Calculated properties

Within r2SCAN, orthorhombic Tl$_2$Ca$_4$O$_9$C [No. 44] is found to have a calculated band gap of 1.76 eV.